r²SCAN on HSE06 geometries gives Ca_Si in 4H-silicon carbide (4H polytype, charge +1, spin 3/2, on the quasi-cubic site of Si, about Cs symmetry, nucleus: Si with 4 C at 1.86 to 1.89 Å, 1.86 Å from the atom with the most spin, mean of 6 alike) (remark: a state with opposed spins is lower; the ground state is unsure; the isotropic part lacks core polarization) an A_iso(²⁹Si) of 8.71 MHz and an anisotropic part b of the silicon-29 hyperfine interaction (where A∥ = a + 2b) of 0.20 MHz.